Calculated properties

1. (101) MgTiB4 surface in Pmmm: DFT-r2SCAN surface energy γ 2.73 J/m2
2. (10-13) LiCd2 surface in P6_222: DFT-r2SCAN surface energy γ 0.61 J/m2
3. AlAsO4 in P2/c, (11-1) surface: DFT-r2SCAN surface energy γ 1.23 J/m2
4. Ba2CeS4 in Pbam, (001) surface: r2SCAN+rVV10 surface energy γ 0.74 J/m2
5. (105) Sm3Bi7 surface in Immm: r2SCAN+rVV10 surface energy γ 0.78 J/m2
6. (SF3)(BF4) in Cmc2_1, (010)-oriented surface: r2SCAN+rVV10 surface energy γ 0.18 J/m2
7. (100) Sc3Ru4Sn surface in Im-3m: DFT-r2SCAN surface energy γ 2.24 J/m2
8. Mg2CdAs2 in Ibca, (010) surface: DFT-r2SCAN surface energy γ 0.74 J/m2
9. (101) Ca2LaGeN surface in P4/mbm: DFT-r2SCAN surface energy γ 1.05 J/m2
10. (100) Zn2BeS3 surface in P-4m2: DFT-r2SCAN surface energy γ 0.56 J/m2
11. (001) Lu2HfZrAuTl3 surface in P4mm: DFT-r2SCAN surface energy γ 1.29 J/m2
12. (102) Hg3SeS2 surface in P4_2/mnm: r2SCAN+rVV10 (remark: perhaps lowered by a distortion) surface energy γ 0.25 J/m2